Simulation summary

* bare GaN(10-10), ordered monolayer of the amine C12H27N (R-NH2 → RNH2*, R = dodecyl), 2.43 molecules per nm², 2 per cell: rev-vdW-DF2 (remark: protons moved, so the layer isn't quite the equation's product) N$_{gauche}$ in the tails 0 per cell, average number of bonds between adsorbate and surface, N$_{b}$ 1 per molecule, bond length ⟨r(N_mol–Ga_surf)⟩ 1.92 Å
* α-quartz SiO2(10-10) with 7.6 vicinal silanols per nm², ordered monolayer of the silanetriol C8H20O3Si (O-H* + R-Si(OH)3 → O-Si(OH)2R* + H2O, R = octyl), 3.82 molecules per nm², 1 per cell: rev-vdW-DF2 (remark: the silanes aren't cross-linked) N$_{gauche}$ in the tails 0 per cell, average number of bonds between adsorbate and surface, N$_{b}$ 1 per molecule, bond length between the molecule's anchoring Si atom and the substrate O 1.71 Å
* pristine Pt(111), ordered monolayer of the carboxylic acid C19H38O2 (R-COOH → RCOO* + ½ H2, R = octadecyl), 3.75 molecules per nm², 1 per cell: rev-vdW-DF2 N$_{gauche}$ in the tails 0 per cell, average number of bonds between adsorbate and surface, N$_{b}$ 2 per molecule, bond length ⟨r(O_mol–Pt_surf)⟩ 2.12 Å
* pristine Cu(110), ordered monolayer of the phosphonic acid C18H39O3P (R-PO(OH)2 → RPO3H* + ½ H2, R = octadecyl), 3.19 molecules per nm², 2 per cell: rev-vdW-DF2 N$_{gauche}$ in the tails 0 per cell, average number of bonds between adsorbate and surface, N$_{b}$ 3 per molecule, bond length ⟨r(O_mol–Cu_surf)⟩ 2.08 Å
* bare RuO2(110), ordered monolayer of the carboxylic acid C9H18O2 (R-COOH → RCOO* + H*, R = octyl, H* on a surface anion), 5.1 molecules per nm², 2 per cell: rev-vdW-DF2 (remark: r2SCAN+rVV10's magnetism here may be an artefact; not every molecule is bonded to the surface; protons moved, so the layer isn't quite the equation's product; without spin, though the layer may be magnetic) N$_{gauche}$ in the tails 0 per cell, average number of bonds between adsorbate and surface, N$_{b}$ 1 per molecule, bond length ⟨r(O_mol–Ru_surf)⟩ 2.08 Å
* bare Al(111), ordered monolayer of the amine C8H19N (R-NH2 → RNH2*, R = octyl), 4.15 molecules per nm², 2 per cell: rev-vdW-DF2 N$_{gauche}$ in the tails 0 per cell, average number of bonds between adsorbate and surface, N$_{b}$ 1 per molecule, bond length ⟨r(N_mol–Al_surf)⟩ 2.15 Å
* bare rutile TiO2(110), ordered monolayer of the amine C18H39N (R-NH2 → RNH2*, R = octadecyl), 5.23 molecules per nm², 2 per cell: rev-vdW-DF2 (remark: sensitive to the slab's thickness; not every molecule is bonded to the surface) N$_{gauche}$ in the tails 0 per cell, average number of bonds between adsorbate and surface, N$_{b}$ 0.5 per molecule, bond length between the molecule's anchoring N atom and the substrate Ti 2.26 Å
* bare TiN(100), ordered monolayer of the thiol C12H23F3S (R-SH → RS* + ½ H2, R = 12,12,12-trifluorododecyl), 4.48 molecules per nm², 2 per cell: rev-vdW-DF2 N$_{gauche}$ in the tails 0 per cell, average number of bonds between adsorbate and surface, N$_{b}$ 2 per molecule, bond length ⟨r(S_mol–Ti_surf)⟩ 2.62 Å
* pristine RuAl(110), ordered monolayer of the alkyne C20H38 (R-C≡CH → RCC* + ½ H2, R = octadecyl), 5.32 molecules per nm², 2 per cell: rev-vdW-DF2 (remark: r2SCAN+rVV10's magnetism here may be an artefact) N$_{gauche}$ in the tails 0 per cell, average number of bonds between adsorbate and surface, N$_{b}$ 5 per molecule, bond length ⟨r(C_mol–Ru_surf)⟩ 2.12 Å, bond length ⟨r(C_mol–Al_surf)⟩ 2.21 Å
* pristine Ag(111), ordered monolayer of the phosphonic acid C12H27O3P (R-PO(OH)2 → RPO3* + H2, R = dodecyl), 4.63 molecules per nm², 1 per cell: rev-vdW-DF2 N$_{gauche}$ in the tails 0 per cell, average number of bonds between adsorbate and surface, N$_{b}$ 7 per molecule, bond length ⟨r(O_mol–Ag_surf)⟩ 2.40 Å
* H-terminated Si(110) (one H per surface Si atom), ordered monolayer of the alkyne C14H26 (Si-H* + R-C≡CH → Si-CH=CHR*, R = dodecyl), 4.79 molecules per nm², 2 per cell: rev-vdW-DF2 N$_{gauche}$ in the tails 0 per cell, average number of bonds between adsorbate and surface, N$_{b}$ 1 per molecule, bond length ⟨r(C_mol–Si_surf)⟩ 1.88 Å
* bare β-Mo$_{2}$N(001), ordered monolayer of the amine C8H19N (R-NH2 → RNH2*, R = octyl), 3.69 molecules per nm², 2 per cell: rev-vdW-DF2 (remark: r2SCAN+rVV10's magnetism here may be an artefact) N$_{gauche}$ in the tails 0 per cell, average number of bonds between adsorbate and surface, N$_{b}$ 1 per molecule, bond length ⟨r(N_mol–Mo_surf)⟩ 2.29 Å
* bare tetragonal SrTiO3(001), SrO-ended, ordered monolayer of the alcohol C18H38O (R-OH → RO* + H*, R = octadecyl, H* on a surface anion), 4.95 molecules per nm², 3 per cell: rev-vdW-DF2 N$_{gauche}$ in the tails 0 per cell, average number of bonds between adsorbate and surface, N$_{b}$ 2 per molecule, bond length ⟨r(O_mol–Sr_surf)⟩ 2.55 Å
* adsorbate-free hexagonal-phase La$_{2}$O$_{3}$(0001), ordered monolayer of the sulfonic acid C8H18O3S (R-SO3H → RSO3* + H*, R = octyl, H* on a surface anion), 2.99 molecules per nm², 2 per cell: rev-vdW-DF2 (remark: includes a rearrangement of the surface) N$_{gauche}$ in the tails 0 per cell, average number of bonds between adsorbate and surface, N$_{b}$ 4 per molecule, bond length ⟨r(O_mol–La_surf)⟩ 2.81 Å
* bare Co(0001), ordered monolayer of the alkyne C20H38 (R-C≡CH → RCC* + ½ H2, R = octadecyl), 4.76 molecules per nm², 1 per cell: rev-vdW-DF2 N$_{gauche}$ in the tails 0 per cell, average number of bonds between adsorbate and surface, N$_{b}$ 6 per molecule, bond length ⟨r(C_mol–Co_surf)⟩ 2.00 Å
* bare MgO(100), ordered monolayer of the carboxylic acid C5H10O2 (R-COOH → RCOO* + H*, R = butyl, H* on a surface anion), 3.25 molecules per nm², 2 per cell: rev-vdW-DF2 N$_{gauche}$ in the tails 0 per cell, average number of bonds between adsorbate and surface, N$_{b}$ 2 per molecule, bond length ⟨r(O_mol–Mg_surf)⟩ 2.11 Å